Computed values

compound & space group & functional & calculated band gap [eV] \\
\hline
Ca4CoNi3Ga8 & Cm & HSEsol & 0.00 \\